Calculated properties

bare GaAs(110) surface, Si atom (in SiH3; bonded to 3 H, and to As of the surface) of the adsorbed product of the step SiH3(NiPr2) → SiH3* + NiPr2*, at a coverage of 0.74/nm²
functional: r2SCAN+rVV10
remark: the product may have lower forms
smallest bond length d(Si–H): 1.48 Å
distance from Si to its farthest bonded H neighbor: 1.49 Å
length of the Si-As bond to the substrate: 2.35 Å
height h above the top non-H atom of the adsorbate-free slab: 1.3 Å

hydroxylated monoclinic ZrO$_{2}$(-111) surface (4.5 bridging OH/nm²), Si atom (bonded to 3 H and N; one of 2 alike) of intact adsorbed trisilylamine, at a coverage of 0.75/nm²
functional: r2SCAN+rVV10
smallest bond length d(Si–H): 1.48 Å
distance from Si to its farthest bonded H neighbor: 1.49 Å
bonded Si–N distance: 1.75 Å
height h above the top non-H atom of the adsorbate-free slab: 1.7 Å

pristine (001) facet of C54-type TiSi$_{2}$, Si atom (in SiH2; bonded to 2 H, and to 2 Si and 2 Ti of the surface) of reacted SiH3Cl (split into SiH3 (on Si and Ti) and Cl (on Ti)), at a coverage of 0.64/nm²
functional: r2SCAN+rVV10
remark: the thin slab distorts; the surface is metastable, as it has a lower form; other products may be lower
smallest bond length d(Si–H): 1.48 Å
distance from Si to its farthest bonded H neighbor: 1.72 Å
Si–Si bond distance to the substrate surface: 2.33 Å
length of the Si-Ti bond to the substrate: 2.88 Å
height h above the top non-H atom of the adsorbate-free slab: 1.6 Å

fluorinated monoclinic HfO2(-111), with 18.3 F per nm², Si atom (bonded to 3 H and Si; 1.5 Å above the adsorbate-free surface's top heavy atom) of intact adsorbed Si2H6, coverage 0.76 per nm²
functional: r2SCAN+rVV10
remark: the surface is metastable, as it has a lower form
smallest bond length d(Si–H): 1.48 Å
distance from Si to its farthest bonded H neighbor: 1.50 Å
bond distance R(Si–Si): 2.34 Å